First-principles data

At the WC level, TiHfCr$_2$N$_4$ (P2/m) (sheared by +2.4% between the [100] and [010] axes) shows a net spin moment of 0.51 μB/atom. At the LAK level, a two-dimensional (2D) nanosheet of GeSe shows an ionization potential of 4.16 eV. At the PBE+D3(BJ)+SOC level, RbBr (Fm-3m) (at the lattice parameters of KBr) shows a harmonic average of the effective mass of holes over crystal directions of 1.194 mₑ. At the PW91 level, ScGaAl2N4 (P3m1) (-1.5% biaxial strain in the (0001) plane) shows a harmonic average of the effective mass of holes over crystal directions of 0.799 mₑ. According to revTPSS, V$_3$MnLi$_2$O$_8$ (R3m) (ε_[0001] = -1.5%, uniaxial) has an electron effective mass of 1.79 mₑ. At the DFT (PBE) level, ordered AgCl$_{0.5}$Br$_{0.5}$ (Imma) (+3.6% biaxial strain parallel to (001), zero out-of-plane strain) shows an average nearest-neighbour interatomic distance of 2.905 angstrom, a d$_{min}$(Ag–first shell) of 2.876 angstrom and a distance from Ag to its farthest first-shell neighbor of 2.987 angstrom. At the DFT (PBE) level, Pt$_3$SnSSe$_7$ (P3m1) (+2.4% biaxial strain parallel to (0001), zero out-of-plane strain) shows a mean density of states in a window of roughly ±0.4 eV centred on E$_F$ of 0.214 states/eV per atom. At the MACE-MPA-0 (machine-learned potential) level, Co$_4$CrTi (F-43m) (remark: without LO-TO splitting) shows a maximum zone-center phonon frequency (no LO-TO splitting) of 369 1/cm. According to PET-OMAD-S+D3(BJ) (machine-learned potential), CuPt-ordered GaP$_{0.5}$As$_{0.5}$ (remark: without LO-TO splitting) has a maximum zone-center phonon frequency (no LO-TO splitting) of 359 1/cm. According to DFT-LDA, AlInS$_3$ (P6$_3$/mmc) (ε_[11-20] = -0.5%, uniaxial) has a total energy per atom referenced to zero strain of 0.103 meV per atom and a uniaxial stress (tension positive) of -0.332 GPa. At the r2SCAN meta-GGA level, HfMoTi2O8 (Pmmm) shows a V/N of 11.2 Å3/atom. According to GW (G0W0 from PBE), TaInS$_2$Se$_2$ (Pm) (under biaxial strain of +1% in the (100) plane) has a calculated energy band gap of 0.62 eV.